Simulation summary

crystal & symmetry & case & method & remark & result \\
\hline
hexagonal perovskite Ba$_5$Nb$_4$O$_{15}$ & - & substitutional Cd impurity at the Nb site (3-fold site), sublattice concentration 1/4 & AM05 & doubtful: it includes the strain energy of another functional's geometry & substitution energy 11.1 eV \\
Cs$_2$ThBrI$_5$ & I4mm & substitutional Rb impurity at the Cs site, sublattice concentration 1/8 & PET-MAD-S 1.6 (machine-learned potential) & - & substitution energy 0.3 eV \\
Si$_4$CGe$_3$ & Cm & - & r2SCAN & - & volume 18 Å³/atom \\
Pb4SSeTe2 & C2/m & (010) surface, 11.0 Å film & PBEsol & - & electron affinity 4.3 eV \\
NbMoRuC & P$\bar{6}$m2 & - & PET-MAD-S 1.6 (machine-learned potential) & - & elastic constant C44 64.31 GPa; Poisson's ratio (Hill average) 0.324; longitudinal speed of sound in a polycrystal 6.487 km/s; transverse speed of sound in a polycrystal 3.309 km/s; elastic Debye temperature 466.3 K \\
BaCa2MgSn2O8 & P-3 & - & HSE06 & - & volume 15 Å³/atom \\
Zr$_3$Ti$_3$SiAs$_2$ & P$\bar{6}$2m & - & PBEsol & - & bulk modulus 150 GPa \\
Ti$_4$Ir$_3$ & P6$_3$/m & - & HSE06 & doubtful: it includes the strain energy of another functional's geometry & formation energy -0.9 eV/atom \\
LaYRh$_4$Si$_4$ & P4/mmm & neutral Rh-on-La antisite, supercell of 40 atoms & r2SCAN-L & - & density of states within about 0.4 eV of the Fermi level 0.447 states/eV per atom \\
(1 0 0) PtNi$_4$Cu$_4$ surface & I4/mmm & 3.8 Å thick & PBEsol+SOC & - & density of states within about 0.2 eV of the Fermi level 1.001 states/eV per atom; largest spin moment on one atom 0.683 μB; largest orbital moment on one atom, in size 0.089 μB \\
CsRbCd$_2$Sb$_2$ & P$\bar{3}$m1 & - & GW (G0W0@r2SCAN) & - & calculated widest gap near the Fermi level 0.702 eV; calculated gap between filled and empty levels 0.702 eV \\
(0 0 1) La$_2$IrRhB$_2$N$_2$ surface & P$\bar{4}$m2 & 7.5 Å thick & PET-OMAD-S (machine-learned potential) & - & surface energy 0.7 J/m2 \\
TiPtAu7 & Imm2 & - & HSE06 & - & calculated band gap 0.0 eV \\
(1 0 1) RhPd$_4$Zn$_5$ surface & P4/mmm & 8.9 Å thick & r2SCAN & - & density of states within about 0.2 eV of the Fermi level 0.335 states/eV per atom \\
Ru2CoAl2 & I4/mmm & - & PET-OMat-S (machine-learned potential) & - & formation energy -0.2 eV/atom \\
MgBeZn$_2$Te$_4$ & Pm & - & PET-MAD-S 1.6 (machine-learned potential) & - & shear modulus (Hill average) 22.50 GPa; Young's modulus (Hill average) 57.94 GPa; highest zone-centre vibration of the computed cell 420.6 cm⁻¹; energy of mixing from BeZnTe2 and MgZnTe2 in the Pmn21 structure 13.62 meV/atom; Poisson's ratio (Hill average) 0.288; longitudinal speed of sound in a polycrystal 3.896 km/s \\
LuOBr & R$\bar{3}$m & two-dimensional crystal, number of layers: 2 & MS0 & - & electron affinity 3.1 eV \\
Ti3Co2Al & P4/mmm & (110) surface, 8.0 Å film & PBEsol & - & surface energy 1.9 J/m2 \\
O1-NiO$_2$ & - & - & r2SCANh & - & calculated widest gap near the Fermi level 2.269 eV; calculated gap between filled and empty levels 2.269 eV \\
Ni3Si & Pm-3m & Mg substituting for Ni, 1 in 24 & PBEsol & - & density of states within about 0.4 eV of the Fermi level 0.489 states/eV per atom \\
Sn$_3$PtS$_6$Se$_2$ & P3m1 & neutral Pt-on-S antisite (site 2 of 6), supercell of 36 atoms & r2SCAN+D3(BJ) & - & mean outward shift of the defect site's first shell of neighbours -0.179 Å; largest shift of a host atom 0.245 Å \\
MnPdNi4 & P4mm & - & PBEsol & - & transverse speed of sound in a polycrystal 2.764 km/s; elastic Debye temperature 407.3 K \\
CoSi$_4$ & P3$_1$21 & - & HSE06 & doubtful: the average over energy may be far from the value at the Fermi level itself, and can even change the other way & density of states within about 0.4 eV of the Fermi level 0.178 states/eV per atom \\
Cr$_9$Co$_2$Ir & Immm & - & PBEsol & - & magnetic moment 0.3 μB/atom \\